## In2Ga2Sb3As (C2)
PBEsol results
heat of formation: -0.12 eV/atom

## Al2BP3 (I-4m2, tetragonal)
PBEsol+D3(BJ) results
mean atomic volume: 16.9 Å³ per atom

## In2GeO (I-42d, tetragonal)
PBEsol results
stiffness matrix element C33: 97.82 GPa
stiffness matrix element C44: 27.10 GPa
Poisson's ratio (Voigt–Reuss–Hill average): 0.387

## K3Bi3TeS2Se3 (Cm, monoclinic)
r2SCAN results
crystal density: 5.316 g cm⁻³
mean nearest-neighbour distance: 2.979 angstrom
lattice parameter along the a axis: 7.403 angstrom
unit cell dimension b: 12.87 angstrom
c-axis length: 8.087 angstrom
∠(a, c) of the conventional cell: 108.0 degrees

## Y2IrSi (Amm2, orthorhombic), +2% axial strain along [001] at fixed cross-section
PBEsol results
minimum optical phonon frequency ω_min at the Γ point (imaginary modes negative): 91.92 cm-1

## MgMnCr4Se8 (F-43m, cubic)
PBEsol results
magnetization M: 1.21 μ_B/atom

## RbNaAu4P2 (I-4, tetragonal)
PBEsol results
calculated band gap: 0.42 eV

## γ-MoC (P-6m2), +3% biaxial strain in the (10-10) plane, other dimensions held
HSE06 results
minimum optical phonon frequency ω_min at the Γ point (imaginary modes negative): 420.6 cm-1

## Fr2CuAgO4 (Amm2, orthorhombic)
LDA+SOC results
calculated band gap: 0.88 eV

## GaInBi2 (R3m, rhombohedral)
PBEsol results
near-Fermi-level density of states (DOS, window half-width ≈ 0.2 eV): 0.131 states/eV per atom

## In3Al2AsSb4 (R3m), +2% biaxial strain in the (10-10) plane
vdW-DF2 results
E(ε) − E(0): 5.516 meV per atom
half-trace of the in-plane stress tensor (compression negative): 1.280 GPa

## NaCu2VSe4 (P-42m, tetragonal)
mBEEF results
remark: doubtful
effective mass of electrons: 3.21 m0